Computed values

Q: What does r2SCAN-D4//ωB97X-D3(BJ) give for the gas-phase ligand exchange Ti(CH3)2Cp2 + AlCl3 → Ti(CH3)2CpCl + AlCpCl2 (remark: not checked against measurements; a lower saddle may exist)?
A: The transition-state enthalpy at 298 K (relative to the separated reactants, singlet path, step 1 of 2) is 12.3 kJ/mol.

Task: estimate the r2SCAN-D4//ωB97X-D3(BJ) result for the gas-phase protolysis Ru(dmpd)2 + HI → Ru(dmpd)I + Hdmpd (Hdmpd: 2,4-dimethyl-1,3-pentadiene, dmpd: 2,4-dimethylpentadienyl) (remark: the same calculation in ωB97M-V missed its lab check on activation energies).
Answer: transition-state enthalpy at 298 K (relative to the separated reactants, singlet path, step 2 of 2) -0.1 kJ/mol

Q: What does PW6B95-D3(BJ)//ωB97X-D3(BJ) give for gas-phase ligand exchange between WO(CH3)3F and Al(CH3)3 to form WO(CH3)4 and Al(CH3)2F (remark: not checked against measurements; a lower saddle may exist)?
A: The transition-state enthalpy at 298 K (relative to the separated reactants, singlet path, step 2 of 2) is -21.9 kJ/mol.

Q: What does PBE0-D3(BJ)//ωB97X-D3(BJ) give for the gas-phase ligand exchange Ta(N(CH3)2)5 + AlH(CH3)2 → TaH(N(CH3)2)4 + Al(N(CH3)2)(CH3)2 (remark: not checked against measurements)?
A: The transition-state enthalpy at 298 K (relative to the separated reactants, singlet path, step 2 of 2) is -126.8 kJ/mol.

Task: estimate the ωB97M-V//ωB97X-D3(BJ) result for RhCl3 + SiHCl → Rh(SiHCl2)Cl2 (insertion, gas phase) (remark: this method missed its lab check on activation energies; a ground state's spin is unsure).
Answer: transition-state enthalpy at 298 K (relative to the separated reactants, singlet path, step 2 of 2) -372.1 kJ/mol

Q: What does ωB97M-V//ωB97X-D3(BJ) give for the gas-phase ligand exchange NbH3Cp2 + AlH3 → NbH4Cp + AlH2Cp (remark: not checked against measurements)?
A: The transition-state enthalpy at 298 K (relative to the separated reactants, singlet path, step 1 of 2) is 76.0 kJ/mol.

Task: estimate the ωB97M-V//ωB97X-D3(BJ) result for gas-phase ligand exchange between MoI4 and BCl3 to form MoClI3 and BCl2I (remark: not checked against measurements).
Answer: transition-state enthalpy at 298 K (relative to the separated reactants, triplet path, step 1 of 2) 14.0 kJ/mol

Task: estimate the r2SCAN-D4//ωB97X-D3(BJ) result for the gas-phase ligand exchange Ni(Me-amd)2 + SiH2Cl2 → Ni(Me-amd)Cl + SiH2ClN(C(CH3)(NCH3))(CH3) (Me-amd: N,N'-dimethylacetamidinate) (remark: not checked against measurements).
Answer: transition-state enthalpy at 298 K (relative to the separated reactants, triplet path, step 2 of 2) 1.0 kJ/mol

Task: estimate the r2SCAN-D4//ωB97X-D3(BJ) result for the gas-phase ligand exchange Rh(C2H4)2(acac) + SiH3N(CH3)2 → Rh(N(CH3)2)(C2H4)2 + SiH3OC(CH3)(CHC(CH3)(O)) (acac: acetylacetonate) (remark: not checked against measurements).
Answer: transition-state enthalpy at 298 K (relative to the separated reactants, singlet path, step 1 of 2) 55.2 kJ/mol

Task: estimate the PW6B95-D3(BJ)//ωB97X-D3(BJ) result for gas-phase ligand exchange between Pt(CH2CHCH2)2 and BH3 to form PtH(CH2CHCH2) and BH2CH2CHCH2 (remark: not checked against measurements).
Answer: transition-state enthalpy at 298 K (relative to the separated reactants, singlet path, step 1 of 2) 2.1 kJ/mol

Q: What does PBE0-D3(BJ)//ωB97X-D3(BJ) give for the bimolecular oxidative-addition reaction between Mo(C6H6)(CO)2(g) and HCl(g) producing MoH(C6H6)Cl(CO)2(g) (remark: the same calculation in ωB97M-V missed its lab check on activation energies; part of the path wasn't followed, so the barrier may be higher)?
A: The transition-state enthalpy at 298 K (relative to the separated reactants, singlet path) is -67.0 kJ/mol.

Q: What does ωB97M-V//ωB97X-D3(BJ) give for gas-phase ligand exchange between RhCl3 and In(CH3)3 to form Rh(CH3)Cl2 and In(CH3)2Cl (remark: not checked against measurements; a ground state's spin is unsure; part of the path wasn't followed, so the barrier may be higher)?
A: The transition-state enthalpy at 298 K (relative to the separated reactants, singlet path) is -135.4 kJ/mol.